Calculated properties

Calculations on Hg₇S₅Se₂ (R3m) (same cell size and shape as Cd₇S₅Se₂) with PBEsol yield a mean distance to the nearest neighbour of 2.543 Å and a mean distance from the Hg site to its 4 nearest neighbours of 2.555 Å.